Calculated properties

Formula  Case  Functional  Remark  net number of Co atoms deposited per unit area per cycle at 100 °C [atoms/nm²]  net number of Si atoms deposited per unit area per cycle at 100 °C [atoms/nm²]
CoSi2-on-CoSi2(110) thermal ALD (Co/Si-terminated starting surface, Co(CH2CHCH2)(CO)3 pulse, then SiH4 pulse, then H2 pulse)  doses: 10 Pa for 2 s then 100 Pa for 10 s then 100 Pa for 10 s, with 5 s purges  a mean-field microkinetic model on RPBE//rev-vdW-DF2 (worse than guessing on published processes)  this model missed its lab check; the model has no sink for the precursor's carbon, so any that stays limits growth; no growth of CoSi2; that may be false, as this functional puts deposition too far uphill; not yet steady  0.00  0.0060